Computed values

With PET-OMat-S (machine-learned potential), we obtain for NbCo$_{2}$Mo (P4mm) a volume per atom of 14 Å³/atom.